Simulation summary

HISS run on dangling bond of N3≡Si• type near the Si3N4 interface with both polar faces of Al0.25Ga0.75N, 1.0 Å into the amorphous Si3N4 from interface 2, the N face, (000-1), of Al0.25Ga0.75N against Si3N4, total charge 0, reaction: among the atoms of Si• + HCl, a step that breaks N-Si and Si-H and forms N-H and Si-Cl (remark: one path at one site in one model; a more direct path may be much lower; the dangling bond's spin starts on another atom; not checked against measurements) finished: energy of the transition state relative to the neutral dangling bond alone and HCl in the gas = 1.21 eV
HSE run on a Si dangling bond (backed by two Ge and one Si) near the interface of HfO2/SiO2 on Si0.75Ge0.25(001) strained to Si, 0.6 Å into the Si0.75Ge0.25 from interface 4, the lower (001) face of Si0.75Ge0.25 against SiO2, total charge 0, reaction: Si• + HCl → Si-Cl + H (remark: one path at one site in one model; a route with other bond changes is lower; the released atom ends up bonded, not free; not checked against measurements) finished: energy of the transition state relative to the neutral dangling bond alone and HCl in the gas = 1.87 eV